{"compound": "clean InP(110) surface with an adsorbed Cu_3 cluster", "system": "lowest-energy flat-lying configuration", "method": "r2SCAN+rVV10", "remark": "may include a change of the surface itself; an atom lies within the surface; the flat form isn't level", "smallest Cu-Cu separation within the cluster [Å]": 2.36, "nearest-neighbour distance to surface P [Å]": 2.19, "cluster net charge from Bader analysis [e]": 0.37, "ms of the cluster (Hirshfeld, net) [Bohr magnetons]": 0.0, "adhesion energy relative to the free cluster frozen in its supported geometry (positive = bound) [eV]": 6.35}
{"compound": "4H-SiC", "space_group": "P63mc", "system": "S on C's site, 4H polytype, charge +2, on the C site with 4 Si at 1.88 to 1.90 Å, atom: Si with 3 C at 1.83 to 1.84 Å and 1 S at 2.18 Å, 2.2 Å from the defect", "method": "r2SCAN", "net Bader charge on Si in the ground state [e]": 2.72, "Δq_Bader(Si) relative to the pristine bulk [e]": -0.02}
{"compound": "AlBr2I adsorbate on the Al/Sc-terminated Al3Sc(111) facet", "method": "rev-vdW-DF2", "remark": "this method missed its lab check on binding energies; some starts fell apart, so it may be short-lived", "harmonic-oscillator adsorption free energy at 10 Pa, 200 °C [eV]": -0.94, "harmonic-oscillator adsorption free energy at 10 Pa, 300 °C [eV]": -0.67, "harmonic-oscillator adsorption free energy at 10 Pa, 400 °C [eV]": -0.42}
{"compound": "SiCl3CH2CHCH2* → SiCl2CH2CHCH2* + Cl* on Ni/Si-terminated NiSi(111)", "method": "optB88-vdW//rev-vdW-DF2", "remark": "the same calculation in rev-vdW-DF2 missed its lab check", "ETS − EIS, with the adsorbed reactant as initial state [eV]": 0.83, "Ea,app (from the gas-phase reactant) [eV]": -1.04}
{"compound": "Pd2Be", "space_group": "I4/mmm, No. 139", "system": "monocrystalline, zero surface specularity, mean over crystallographic orientations", "method": "RPBE + a Boltzmann size-effect model", "remark": "not checked against measurements; its bulk resistivity comes from a calculation that missed its lab check", "thin-film resistivity at 295 K and 5 nm thickness [micro-ohm cm]": 12.4, "thin-film resistivity at 295 K and 10 nm thickness [micro-ohm cm]": 8.51, "thin-film resistivity at 295 K and 20 nm thickness [micro-ohm cm]": 6.32, "thin-film resistivity at 295 K and 50 nm thickness [micro-ohm cm]": 4.87}
{"compound": "amorphous Si40C44H60 (SiC:H, [H] = 42 at.%)", "system": "reaction Si-Si + NH3 → Si-NH2 + H-Si of one molecule with one Si-Si bond, at one 2.47 Å bond picked for a low transition state, with the attacked Si bonded to 3 C and 1 Si, and the leaving Si to 3 C and 1 Si at angles of 101°, 110° and 119° to the bond, at the transition state", "method": "r2SCAN+rVV10", "remark": "the glass is a bond-switching model", "imaginary frequency ν‡ with the rest of the glass network frozen [cm^-1]": 212, "Si···Si separation between the attacked centre and the departing atom [Å]": 3.28, "interatomic distance from the attacked Si center to the N of the reacting molecule [Å]": 1.85, "distance between the N of the molecule and the transferred H [Å]": 1.08, "separation between the departing silicon and the hydrogen being transferred [Å]": 2.07}
{"compound": "amorphous-phase SiO2, θ(F) = 4.1 nm⁻²", "system": "reaction Si* + F* + H2(g) → SiH* + HF(g) at a top Si atom (originally bonded to 3 O and 1 F), in-plane supercell area: 1.45 nm2", "method": "HSE06-D3(BJ)//r2SCAN+rVV10", "remark": "not checked against measurements; one patch of a glass that a learned potential made", "reaction energy of ligand uptake [eV]": 1.27}
{"compound": "anatase TiO2 (001) (bulk I41/amd, free-standing slab, 6 cation layers)", "system": "2×2 supercell, 3 × (NH substituted for O) per 57 Å² cell on each surface", "method": "LDA on r2SCAN+rVV10 geometries", "remark": "not checked against measurements; these methods wrongly put other TiO2 phases below rutile", "energy relative to the bulk rutile (P42/mnm) phase and free NH3 and H2O at 0 K [meV per cation]": 536.9, "energy of the bulk counterpart above bulk rutile (P42/mnm) [meV per cation]": -35.8}
{"compound": "single Mo adatom on a free-standing pristine 1H-WS2 monolayer", "method": "rev-vdW-DF2 on r2SCAN+rVV10 geometries", "remark": "the same calculation in r2SCAN+rVV10 missed its lab check; a lower state that displaces an atom of the sheet isn't counted", "binding energy at the most stable site, relative to the free atom (positive = bound) [eV]": 0.98}
{"compound": "alpha-Al2O3", "system": "In on the Al site, charge -1, spin 1/2, about C3 symmetry, nucleus: O with 4 Al at 1.85 to 1.99 Å, 3.15 Å from the atom with the most spin, mean of 3 alike", "method": "PBEsol on HSE06 geometries", "remark": "this charge is never the stable one", "Fermi contact hyperfine coupling a_iso of ¹⁷O [MHz]": -11.7, "electron–nuclear dipolar coupling constant T for ¹⁷O (A∥ = A_iso + 2T) [MHz]": -0.43, "¹⁷O nuclear quadrupole coupling e²Qq/h [MHz]": 2.19, "∫(ρ↑ − ρ↓) dV over the atom's Voronoi cell [electrons]": 0.006}
{"compound": "gas-phase reaction NCl → N + Cl", "method": "PBE0-D3(BJ)", "length of the N-Cl bond to the dissociating ligand before dissociation [Å]": 1.604, "total Mayer-Wiberg bond order to the leaving ligand": 1.53, "relaxed force constant of the cleaved bond, before cleavage [N/m]": 438, "net charge on the dissociating ligand in the undissociated reactant from Bader analysis [e]": 0.20, "non-ZPE-corrected dissociation energy to fragments in their unrelaxed geometries [kJ mol⁻¹]": 299}
{"compound": "surface reaction SiF3N(CH3)2_ads → N(CH3)2_ads + SiF3_ads on tetragonal WSi2(112), Si termination", "method": "r2SCAN+rVV10//rev-vdW-DF2", "remark": "not checked against measurements", "reaction energy relative to isolated adsorbed species, without coadsorbate interactions [eV]": -0.61}
{"compound": "TiN(100), bare before modification, with each of 2.8 N per nm² replaced by 2 O", "system": "reaction N(surface) + O2(g) → 2 O(surface) + 1/2 N2(g), in-plane supercell area: 0.71 nm2", "method": "r2SCAN+rVV10", "remark": "not checked against measurements; a rebuilt layer, which a real surface needn't reach", "integral reaction energy at this coverage, averaged from zero coverage [eV]": -5.57}
{"compound": "one H2 molecule on free-standing monolayer h-BN with a divacancy", "method": "HSE06-D3(BJ) on r2SCAN+rVV10 geometries", "remark": "r2SCAN+rVV10 missed its lab check on the few such cases measured; bonds of the sheet break open; one such state, which may not be the lowest", "energy relative to the free gas (dissociated and chemisorbed) [eV]": -4.43}
{"compound": "gaseous FeH(CO)3", "system": "name: tricarbonylhydridoiron", "method": "B2GP-PLYP-D3(BJ)//ωB97X-D3(BJ)", "remark": "not checked against measurements; the double hybrid and the other functionals disagree; a ground state's spin is unsure; spin-contaminated", "electron affinity E(optimized neutral) − E(optimized anion) [eV]": 0.75}
{"compound": "amorphous HfO2 with 6.7 OH/nm²", "system": "reaction [C6H5N]H* + Hf(NMe2)4 → [C6H5N]Hf(NMe2)3* + HNMe2 (Hf(NMe2)4 = tetrakis(dimethylamido)hafnium) at a full inhibitor layer of aniline (bound by aniline + OH* → C6H6N* + H2O; 4.2 per nm²), lateral cell area 1.19 nm², under 10 Pa of gas", "method": "transition-state theory on optB88-vdW//r2SCAN+rVV10", "remark": "not checked against measurements; a higher saddle may lie on the way; an unconfirmed saddle; one patch of a glass that a learned potential made; with estimated vibrations", "kB T² d ln k/dT for the reaction from the adsorbed state at 250 °C [eV]": 1.73, "log10 of the surface reaction rate constant relative to the adsorbed state, k in s⁻¹, T = 250 °C": -7.6, "log10 of the reactive sticking coefficient at 250 °C": -18.4}
{"compound": "the gas-phase dissociation EtCOOH → C2H5 + HOCO", "system": "parent molecule: propionic acid", "method": "PBE0-D3(BJ)//ωB97X-D3(BJ)", "remark": "not checked against measurements", "bond dissociation energy D_0 [eV]": 3.90}
{"compound": "a-In–Ga–Zn–O with cation ratio In:Ga:Zn = 2:1:3", "system": "In atom (bonded to 5 O; 3.08 Å from the defect) (the higher in shift of 2 such) at an O vacancy holding one H (charge -1; as H on metal; the missing O was bonded to 1 In, 2 Ga and 1 Zn; nearest metals Ga at 1.3 Å, In at 1.7 Å, Zn at 2.7 Å, Ga at 3.1 Å and Zn at 3.3 Å)", "method": "r2SCAN", "remark": "not checked against measurements; a learned potential made the glass; metals trap two of the electrons, and in HSE06 such forms are almost never as stable as charge +1; without the cell's charged background, about 0.2 eV higher per unit of positive charge; with the core hole its sign may differ", "initial-state In 1s core-level shift (CLS) from the mean In binding energy in the defect-free film [eV]": 0.03, "initial-state In 1s core-level binding energy shift relative to the same atom in the defect-free structure [eV]": 0.10}
{"compound": "P42/nmc tetragonal ZrO2, In on 6.25% of cation sites, compensating O vacancies on 1.56% of O sites", "system": "0% biaxial strain relative to the polar phase's (111) plane, lowest-energy orientation for this phase, one Zr30In2O63 SQS cell", "method": "r2SCAN+rVV10", "effective coordination number of indium": 6.2, "mean interatomic distance from In to its bonded neighbors [Å]": 2.202, "effective coordination number of zirconium": 6.6, "mean interatomic distance from Zr to its bonded neighbors [Å]": 2.155, "effective coordination number of oxygen": 3.3, "mean interatomic distance from O to its bonded neighbors [Å]": 2.157}
{"compound": "H-covered Si(001)-2×1", "system": "reaction AsH3(g) + H* → AsH2* + H2(g) (exchange with a surface group; the two bonds swap partners) at a surface Ge atom next to Si, 2.36 nm² simulation cell", "method": "transition-state theory on RPBE//r2SCAN+rVV10", "remark": "not checked against measurements", "base-10 logarithm of the per-site rate (s⁻¹, per free site) of barrier crossing from the gas at 1 Torr and 400 °C": -11.2, "base-10 logarithm of the per-site rate (s⁻¹, per free site) of barrier crossing from the gas at 1 Torr and 600 °C": -7.8, "base-10 logarithm of the per-site rate (s⁻¹, per free site) of barrier crossing from the gas at 1 Torr and 800 °C": -5.7, "base-10 logarithm of the per-site rate (s⁻¹, per free site) of barrier crossing from the gas at 1 Torr and 1000 °C": -4.2}
{"compound": "amorphous indium zinc oxide with an atomic In:Zn ratio of 1:1", "system": "In atom (with a share of the trapped electrons; neighbours O at 2.13, 2.18, 2.21, 2.22 and 2.62 Å; nearest metal In at 2.93 Å; 2.56 Å from the defect) at interstitial H (charge -1; as a hydroxyl; nearest metals Zn at 2.5 Å, In at 2.6 Å, In at 2.7 Å, Zn at 2.8 Å and In at 2.8 Å)", "method": "r2SCAN ΔSCF", "remark": "not checked against measurements; a learned potential made the glass; it may ionize in a larger cell; metals trap two of the electrons, and in HSE06 such forms are almost never as stable as charge +1; includes a lasting rearrangement of the glass; without the cell's charged background, about 0.2 eV higher per unit of positive charge", "In 3d core-level shift (CLS) from the mean In binding energy in the pristine film [eV]": -0.31}
{"compound": "Zr5CuSn3", "space_group": "P6_3/mcm, No. 193", "system": "structure optimized with r2SCAN", "method": "LAK", "product of bulk resistivity and electron mean free path for current along a, with constant mean free path [×10⁻¹⁶ Ω m²]": 34.9, "(ρ₀λ)_c, constant mean free path [×10⁻¹⁶ Ω m²]": 11.1, "ρλ (constant λ, from direction-averaged σ) [×10⁻¹⁶ Ω m²]": 20.4}
{"compound": "W", "space_group": "Im-3m", "system": "free-standing 0.67 nm thick (110) film, 3 atomic layers, with 7 O atoms/nm² adsorbed in an ordered layer on the top face, 300 K, current along [1-1-1], by projection on atomic spheres", "method": "r2SCAN", "proportion of the total ballistic conductance G_bal in the oxygen adlayer [%]": 2.8, "relative contribution of atomic layer 1 from the top to the ballistic conductance [%]": 33.2, "relative contribution of atomic layer 2 from the top to the ballistic conductance [%]": 19.3, "relative contribution of atomic layer 3 from the top to the ballistic conductance [%]": 44.7}
{"compound": "bond cleavage in CH3CHC* yielding CH2CHC* and H* on the Mo/N-terminated (001) facet of β-phase Mo2N", "method": "rev-vdW-DF2", "d(C–H) at the transition state for the bond being cleaved [Å]": 1.51, "TS imaginary mode frequency with a frozen slab (absolute value) [cm^-1]": 857, "Q_ads^TS (Bader, net) [e]": -1.14, "ΔE_ZPE‡ for the forward reaction [eV]": -0.15}
{"compound": "reaction [Fe(H2O)6]²⁺ + C2H2N3⁻ ⇌ [Fe(C2H2N3)(H2O)5]⁺ + H2O in aqueous solution", "system": "ligand, in any protonation state: 1,2,4-triazole", "method": "ωB97M-V/C-PCM//B3LYP-D4 with no outer waters", "remark": "the same calculation in ωB97M-V/SMD missed its lab check", "decadic logarithm of the complexation constant at 25 °C": 10.5}
{"compound": "InGaZnO4 (amorphous, low density, 4.75 g/cm³)", "system": "O atom (of a hydroxyl; neighbours Ga at 1.92 Å (which has 4 O), In at 2.15 Å (5 O); H at 0.973 Å; 0.97 Å from the defect) at interstitial H (charge +1; as a hydroxyl; nearest metals Ga at 2.6 Å, In at 2.8 Å, Ga at 2.9 Å, Zn at 3.0 Å and Zn at 3.4 Å)", "method": "r2SCAN with a full core hole", "remark": "such values missed their lab check; a learned potential made the glass", "oxygen K-edge absorption threshold shift ΔE relative to the same atom in the absence of the defect [eV]": 2.54, "E_centroid(with defect) − E_centroid(without defect) for the same atom's O K-edge absorption [eV]": 0.92}
{"compound": "cell of 16 MgO formula units in the NaCl structure with 4 Be substituting for Mg", "system": "one quasi-random cell, (111) film clamped to the lattice of VN, space group P1, pseudocubic axes a ≤ b ≤ c, single domain at 0 K and fixed strain", "method": "PBEsol", "remark": "not checked against measurements; for one orientation of the dopants; r2SCAN+rVV10 misses the rise in permittivity seen in real (Be,Mg)O films", "ΔD/(ε0 ΔE) normal to the film between E = ±1 MV/cm": 10.7, "induced OOP polarization at 1 MV/cm (dielectrically stiffer sense) [μC cm⁻²]": 0.85, "volumetric energy storage density (ESD) at 1 MV/cm across the film thickness in the stiffer bias polarity [J/cm³]": 0.42}
{"compound": "gas-phase dissociation HfMe2 → HfMe + CH3", "method": "ωB97M-V//ωB97X-D3(BJ)", "remark": "not checked against measurements; the spin-orbit correction may lower a closed shell slightly too much", "bond dissociation energy D_0 [eV]": 3.03}
{"compound": "antipolar orthorhombic (Pbca) Hf0.5Zr0.5O2 with Gd on 6.25% of the cation sites and compensating vacancies on 1.56% of the O sites", "system": "clamped to the polar phase's (001) plane at +1% biaxial strain, in its own lowest orientation, one quasi-random Hf15Zr15Gd2O63 cell", "method": "r2SCAN+rVV10", "Bader charge of Gd (average) [e]": 2.19, "Bader charge of Hf (average) [e]": 2.73, "Bader charge of Zr (average) [e]": 2.68, "Bader charge of O (average) [e]": -1.36}
{"compound": "amorphous In-Ga-Zn oxide (In:Ga:Zn = 5:1:6)", "system": "Zn atom (bonded to 4 O; 2.78 Å from the defect) at interstitial H (charge +1; as a hydroxyl; nearest metals In at 2.5 Å, In at 2.7 Å, In at 2.7 Å, Zn at 2.8 Å and Zn at 3.0 Å)", "method": "r2SCAN", "remark": "not checked against measurements; a learned potential made the glass; without the cell's charged background, about 0.2 eV higher per unit of positive charge; with the core hole its sign may differ", "initial-state Zn 1s core-level shift (CLS) from the mean Zn binding energy in the defect-free film [eV]": -0.17, "initial-state Zn 1s core-level binding energy shift relative to the same atom in the defect-free structure [eV]": -0.08}
{"compound": "ligand loss from Co(acac)(CH3C(O)CHC(CH2)O)* to give Co(acac)* and CH3C(O)CHC(CH2)O* on Co(0001)", "system": "acac: acetylacetonate", "method": "RPBE//rev-vdW-DF2", "remark": "no saddle, and the path may rise further", "ΔE_max of the proposed path vs. adsorbed reactant [eV]": 0.73}
{"compound": "TiSi2", "space_group": "Cmcm", "system": "0.2 at.% excess Ti", "method": "PBEsol + transition-state theory with r2SCAN vibrations", "remark": "the same calculation in r2SCAN missed its lab check on diffusion in compounds; leaves out a mechanism that could be faster; a lower path may exist", "diffusion activation energy Q of Ti in the c direction at 300 °C (net atomic transport, not tracer) [eV]": 5.14, "lg D of Ti parallel to c at 100 °C, mass-transport diffusivity rather than tracer diffusivity, D in cm² s⁻¹": -67.1, "lg D of Ti parallel to c at 300 °C, mass-transport diffusivity rather than tracer diffusivity, D in cm² s⁻¹": -42.9, "lg D of Ti parallel to c at 400 °C, mass-transport diffusivity rather than tracer diffusivity, D in cm² s⁻¹": -36.2}